Simulation summary

With GGA-PBEsol, we obtain for Br1 Pb2 Sb1 [P3m1] (remark: doubtful: the gap is so narrow that the bands may be inverted) a mean electron effective mass of 0.36 electron masses.
Calculations on demicheleite-(Br) (BiSBr) (ε_[010] = +2.4%, uniaxial) with PBE+D3(BJ) yield a mean electron effective mass of 0.39 electron masses.
With GGA-PBEsol, we obtain for Bi3 Li2 Na1 S6 [C2/m] a mean electron effective mass of 0.25 electron masses.
With GGA-PBEsol, we obtain for Hf2 Li1 O6 Sc1 [Pmm2] a mean electron effective mass of 0.73 electron masses.